Within r2SCAN, magnesium cobalt silicide (Mg2Co3Si) (P6_3/mmc) is found to have an ε′(633 nm) of -5.8 and an Im(ε) at 633 nm of 22. Within r2SCAN, yttrium copper silicide (Y2Cu2Si3) (Cmcm) is found to have an ε′(633 nm) of 6.9 and an Im(ε) at 633 nm of 20. Within r2SCAN, the Ba-Y-Mg-Au compound BaYMg2Au4 (R-3m) is found to have an ε′(633 nm) of -7.5 and an Im(ε) at 633 nm of 11. the Ni-Cu-Zn compound Ni2CuZn6 (P-3m1) was studied in r2SCAN, where its ε′(633 nm) equals -2.6 and its Im(ε) at 633 nm equals 8.0.